DFT results

Mo(110), with half a layer of O in threefold hollows (2×1), one impact of a neutral 50 eV Ar atom, incident at 75° from the normal, on a line that passes 1.77 Å from O 1.1 Å above the top and 0.94 Å from O 1.1 Å above the top, slab at 0 K, depths below the host's highest atom, negative above it; r2SCAN molecular dynamics (remark: one trajectory, not a mean); depth of the incident particle at 0.8 fs: -4.44 Å; depth of the incident particle at 5 fs: -4.27 Å; depth of the incident particle at 9.2 fs: -4.11 Å; depth of the incident particle at 13.4 fs: -3.94 Å; depth of the incident particle at 17.6 fs: -3.77 Å; depth of the incident particle at 21.7 fs: -3.60 Å